Computed values

| compound | symmetry | method | result |
|---|---|---|---|
| Gd3CuO6 | P-1 | PBEsol | B0 135 GPa |
| MoNi6In | P4/mmm | BEEF-vdW | average DOS within approximately ±0.2 eV of the Fermi level 0.952 states/eV per atom |